First-principles data

At the HSE06 on r2SCAN+rVV10 geometries level, Sn-substituted Pca2₁ Hf0.5Zr0.5O2, 6.25% of cation sites (polar-phase (001) in-plane lattice, ε_∥ = -2%, this phase in its lowest-energy epitaxial orientation, single quasirandom Hf15Zr15Sn2O64 supercell) (remark: not checked against measurements) shows a shift of the highest occupied level from its position in the polar Pca2_1 film, using anion alignment of -0.04 eV and an anion-aligned conduction band edge, with the polar Pca21 film's conduction band edge as zero of -0.13 eV.